First-principles data

Q: What does r2SCAN+rVV10 give for Cs2CrI4 (Cmce)?
A: The heat of formation is -1.29 eV/atom.

Q: What does r²SCAN give for YLiS$_{2}$ (Cm)?
A: The heat of formation is -2.06 eV/atom.

Q: What does r²SCAN give for AgNa$_{5}$As$_{2}$ (Pmmn)?
A: The heat of formation is -0.47 eV/atom.

Q: What does r²SCAN give for Ba2Pd2Ge (Fdd2)?
A: The heat of formation is -0.71 eV/atom.

Task: estimate the GGA-PBE result for OsRb$_{2}$O$_{5}$ (I4mm).
Answer: heat of formation -1.38 eV/atom

Q: What does r2SCAN+U give for CsMn2V2O7Cl (Pma2)?
A: The heat of formation is -2.31 eV/atom.

Task: estimate the GGA-PBE result for SnPdY (P-62m).
Answer: heat of formation -0.94 eV/atom

Task: estimate the GGA-PBE result for cadmium hafnate (CdHfO$_{3}$) (Pnc2).
Answer: heat of formation -2.40 eV/atom

Q: What does r²SCAN give for Bi$_{3}$Lu$_{5}$ (P6$_{3}$/mcm)?
A: The heat of formation is -0.64 eV/atom.

Task: estimate the r²SCAN result for CaLa2MgAl2 (Cmmm).
Answer: heat of formation -0.26 eV/atom

Task: estimate the r²SCAN result for Ti2TcHg (P4/mmm).
Answer: heat of formation -0.37 eV/atom

Task: estimate the r²SCAN result for AlAuNi$_{2}$ (P4/mmm).
Answer: heat of formation -0.36 eV/atom